Computed values

formula  case  method  remark  result
tetragonal (P42/nmc) phase of HfO2 doped with Er on 6.25% of cation sites, with 1.56% of the O sites vacant for charge compensation  ε_xx = ε_yy = 0% referred to the polar phase's (111) plane, this phase's own lowest-energy orientation, one SQS realization, Hf30Er2O63  r2SCAN+rVV10  the tetragonal cell is distorted, and is tetragonal only on average  ρ 10.442 g/cm³; effective infrared-active mode frequency 234 1/cm
polar orthorhombic (Pca21) HfO2 with Y on 12.5% of the cation sites and compensating vacancies on 3.12% of the O sites  stress-free, one quasi-random Hf28Y4O62 cell  r2SCAN+rVV10  -  ρ 9.723 g/cm³; effective infrared-active mode frequency 291 1/cm
wurtzite-structure GaN containing 16.7 at.% beryllium and 16.7 at.% tin relative to total cations  zero stress, one Ga32Be8Sn8N48 special quasirandom structure (SQS)  r2SCAN+rVV10  -  ρ 6.033 g/cm³; effective frequency of polar phonons polarized perpendicular to c 531 1/cm; c-axis effective polar phonon wavenumber 511 1/cm
La-Ta co-doped m-ZrO2 (P21/c), 6.25 cat% La and 6.25 cat% Ta  zero stress, one Zr28La2Ta2O64 special quasirandom structure (SQS)  r2SCAN+rVV10  -  ρ 6.164 g/cm³; effective infrared-active mode frequency 331 1/cm
Hf0.5Zr0.5O2:Ge (Pca2₁, Ge on 6.25% of cation sites)  (001) epitaxial film, +2% biaxial strain, alloy modeled by one Hf15Zr15Ge2O64 SQS  r2SCAN+rVV10  -  ρ 7.863 g/cm³; effective infrared-active mode frequency 271 1/cm
amorphous solid Os2Al3  quenched from the melt  DFT-PBEsol  a learned potential made the glass  ρ 10.3 g/cm³; volume change from the I4/mmm crystal with as many atoms (uncertain by 0.5 points or more) 8.9 %
wurtzite-structure GaN containing 16.7 at.% calcium and 8.33 at.% niobium relative to total cations  zero stress, one Ga36Ca8Nb4N48 special quasirandom structure (SQS)  r2SCAN+rVV10  -  ρ 5.382 g/cm³; effective frequency of polar phonons polarized perpendicular to c 496 1/cm; c-axis effective polar phonon wavenumber 460 1/cm
ZrO2 (polar orthorhombic Pca2₁) doped with Gd on 12.5% of the cation sublattice and charge-balanced by vacancies on 3.12% of O sites  (111) epitaxial film, 0% biaxial strain, alloy modeled by one Zr28Gd4O62 SQS  r2SCAN+rVV10  a more distorted form of the stress-free polar phase is lower  ρ 6.190 g/cm³; effective infrared-active mode frequency 279 1/cm